First-principles data

Crystal  Space group  Case  Method  Remark  Result
zinc-blende CdTe  F-43m  interstitial Mo  r²SCAN+rVV10  -  Q_Bader(Mo), q = +3 0.96 e; Q_Bader(Mo), q = +2 0.80 e; Q_Bader(Mo), q = +1 0.52 e
rhombohedral BaTiO3  R3m  interstitial Mo  r²SCAN  the guest may have taken a host atom's site  Q_Bader(Mo), q = +6 2.85 e; Q_Bader(Mo), q = +5 2.83 e; Q_Bader(Mo), q = +4 2.59 e; Q_Bader(Mo), q = +3 2.36 e
CdI2-type HfS2  -  Hf-site Mo  r²SCAN+rVV10  this charge state isn't settled  Q_Bader(Mo), q = +2 1.75 e; Q_Bader(Mo), q = +1 1.67 e; Q_Bader(Mo), q = 0 1.60 e; Q_Bader(Mo), q = -1 1.43 e